Calculated properties

Crystal & Symmetry & Case & Functional & Remark & Result \\
\hline
HfO$_2$($\bar{1}$11) (monoclinic, clean surface) & - & N atom (bonded to 2 C and Si, and to Hf of the surface; one of 2 alike) of intact adsorbed SiMe2(NMe2)2, adsorption density 0.76 nm⁻² & r2SCAN+rVV10 & at best metastable, as a reacted form is lower & shortest N-C bond distance 1.48 Å; largest bonded N–C distance 1.49 Å; d_N-Si 1.80 Å; adsorbate–substrate bond distance d(N–Hf) 2.62 Å; height above the topmost non-hydrogen atom of the adsorbate-free surface 1.4 Å \\
YNi$_2$Ge$_2$ & I4/mmm & (101) single crystal, in-plane transport perpendicular to [010], fully diffuse surface scattering (p = 0) & r2SCAN + a Boltzmann size-effect model & not checked against measurements; its bulk resistivity comes from a calculation that missed its lab check & ρ(295 K) of a square wire, w = h = 5 nm 34.3 μΩ·cm; ρ(295 K) of a square wire, w = h = 10 nm 25.5 μΩ·cm; ρ(295 K) of a square wire, w = h = 20 nm 21.2 μΩ·cm \\
non-crystalline HfOF$_2$ & - & reaction Hf* + 4 F* + SiCl4(g) → Hf vacancy + HfF3Cl(g) + SiFCl3(g) at a top Hf atom (originally bonded to 6 F), A = 1.39 nm² per surface cell & r2SCAN+rVV10 & this method missed its lab check on which materials etch; one site of one small amorphous model & net reaction energy per atom removed 2.59 eV \\
single-electron reduction of the [VCl$_2$(H$_2$O)$_4$]⁺ cation to its neutral form in water & - & - & PBE0-D3(BJ)/SMD//B3LYP-D4 with no outer waters and a literature proton hydration energy & the same calculation in ωB97M-V/SMD missed its lab check; the method's mean absolute error on like measurements is 0.38 V & standard half-cell reduction potential versus SHE 0.08 V \\
(benzene)(1,3-cyclohexadiene)ruthenium adsorbed on diamond(100)-(2×1), with one H on each dimer atom & - & associative (non-dissociative) adsorption at 0.99 nm⁻² & ωB97M-V//r2SCAN+rVV10 & not checked against measurements & adsorption energy E$_{ads}$ (negative = exothermic) -0.70 eV \\
OH-terminated a-SiO$_2$, 4.1 OH/nm² & - & etch step (*O)SiF3 + H2O(g) → *OH + SiF3(OH)(g) (H2O breaking the last Si-O back bond; once the site has reacted with 2 HF), initial Si site coordination: 3 F at 1.57/1.57/1.57 Å + 1 O at 1.59 Å, A$_{cell}$ = 1.45 nm² & r2SCAN+rVV10 & this method missed its lab check on barriers; one patch of a glass that a learned potential made; one site of one small amorphous model; the surface is metastable, as it has a lower form & reaction barrier with respect to the adsorbed reactant 1.44 eV; saddle-point energy relative to the separated reactants 0.58 eV; backward barrier from the adsorbed product state 0.96 eV \\
O site occupied by N in a stack of amorphous SiO$_2$ between two W(110) contacts with an extra 1.8 O per nm² & - & site coordinated to 1 Si and 2 W, 1.3 Å from the electrode's surface plane at interface 1, 8.8×10¹³ cm⁻² & LAK & one site in one model; unstable Bader basins & Bader charge transfer from defect to electrode, in electrons gained by the electrode -0.42; Bader effective charge of the N atom (negative = electrons gained) -1.90 e \\
β-Si$_3$N$_4$(0001) surface with 6.0 NH$_2$ and 6.0 NH groups per nm² & - & Cl atom (bonded to Al; accepting an H bond from N; one of 2 alike) of intact adsorbed AlMeCl2, adsorption density 0.67 nm⁻² & r2SCAN+rVV10 & - & d_Cl-Al 2.16 Å; d(H···A) of the H-bond accepted from N 2.56 Å; height above the topmost non-hydrogen atom of the adsorbate-free surface 2.4 Å \\
am-InGaZnO$_4$ with a surface OH concentration of 6.9 per nm² & - & F atom (in ClF; bonded to Cl; accepting an H bond from O) of reacted ClF3 (split into ClF2O (with O from the slab, on In) and F (on In)), adsorption density 0.86 nm⁻² & r2SCAN on r2SCAN+rVV10 geometries & one small patch, and a learned potential made the glass; the surface is metastable, as it has a lower form; other products may be lower & Bader atomic charge q(F) in the electronic ground state -0.49 e \\
clean Si-Co-Si trilayer-terminated CoSi$_2$(111) with adsorbed C$_2$H$_6$ & - & associative (non-dissociative) adsorption at 0.91 nm⁻² & rev-vdW-DF2 & not checked against measurements & adsorption energy E$_{ads}$ (negative = exothermic) -0.20 eV \\
a free-standing (101) film of 8 cation layers cut from polar orthorhombic (Pca21) Hf0.5Zr0.5O2 & - & polar axis c, Hf and Zr in alternate planes, with 2 × (F⁻ added on the positive face and O replaced by F on the negative face) per 37 Å² cell & PBEsol on r2SCAN+rVV10 geometries & not checked against measurements; includes the effect of the field from its faces' net charge; it may have no barrier to the lower form; only metastable & slab excess energy over the bulk crystal and isolated HF and H$_2$O at 0 K, divided by the combined area of both faces 0.716 J/m²; energy with respect to the bulk monoclinic (P21/c) phase and isolated HF and H$_2$O molecules at 0 K 260.8 meV per cation; reaction energy ΔE$_r$ of the bare film with HF, releasing H$_2$O, per pair of charges placed on the faces (negative if exothermic) -2.563 eV \\
gaseous CH4 & - & name: methane & binary-encounter-Bethe (BEB) theory on Hartree-Fock orbitals with an ωB97M-V threshold & not checked against measurements & total electron-impact ionization cross section Q$_{ion}$(200 eV) 2.71 Å²; total electron-impact ionization cross section Q$_{ion}$(500 eV) 1.57 Å²; total electron-impact ionization cross section Q$_{ion}$(1000 eV) 0.944 Å² \\